{"compound": "MgMnFeS3", "space_group": "P4/nmm", "method": "r2SCAN+rVV10", "density [g/cm³]": 3.63, "energy above competing phases [meV/atom]": 25, "cohesive energy [eV/atom]": 4.32, "states at Fermi level [per eV per atom]": 0.07}
{"compound": "RbAgSnBi2", "space_group": "Pnma, No. 62", "system": "spin-paired calculation", "method": "r²SCAN", "volume [Å³ per atom]": 36.0}
{"compound": "Sr2BiFeO6", "space_group": "Cmc21", "method": "r2SCAN+U", "density [g/cm³]": 5.45, "energy above competing phases [meV/atom]": 151}
{"compound": "aeschynite-type DyCrWO6", "method": "r2SCAN+U", "remark": "4f levels left out", "calculated least direct gap [eV]": 2.56}
{"compound": "Li3CaCuTe3(001)", "space_group": "I-4m2, No. 119", "method": "r2SCAN+rVV10", "surface energy [J/m²]": 0.39}
{"compound": "K8CaSc6GeS16", "space_group": "P2/m", "system": "(111) surface", "method": "r²SCAN", "surface energy [J/m²]": 0.42}
{"compound": "Bi2ZrSnS6", "space_group": "P2_1/m, No. 11", "method": "r2SCAN+rVV10", "calculated band gap [eV]": 0.81}
{"compound": "Mo3TcC2", "space_group": "Pc, No. 7", "method": "r²SCAN", "formation energy [eV per atom]": -0.08}
{"compound": "Bi2NiO6", "space_group": "P42/mnm", "method": "HSE06", "volume [Å³ per atom]": 12.4}
{"compound": "Cu2MoO5", "space_group": "P2_1/c, No. 14", "method": "r2SCAN+U", "magnetic moment [μB per atom]": 0.00}
{"compound": "Fe7(BF4)2F18", "space_group": "P-1", "method": "r2SCAN+U", "volume [Å³ per atom]": 12.7}
{"compound": "Sc2Sn2O5", "space_group": "P2_1/c, No. 14", "method": "r2SCAN+rVV10", "formation energy [eV per atom]": -2.77}
{"compound": "orthorhombic YFeO3", "space_group": "Pnma", "measured": "band gap = 2.6 eV", "method": "HSE06", "calculated least direct gap [eV]": 3.63}
{"compound": "CeCoB4", "space_group": "Pbam, No. 55", "method": "r²SCAN", "volume [Å³ per atom]": 10.0}
{"compound": "NiBF6", "space_group": "P1, No. 1", "method": "r2SCAN+U", "remark": "the magnetic order is undecided", "magnetic moment [μB per atom]": 0.12}
{"compound": "Ti3RuGa2Ge3", "space_group": "P6_3/mcm, No. 193", "method": "r²SCAN", "magnetic moment [μB per atom]": 0.00}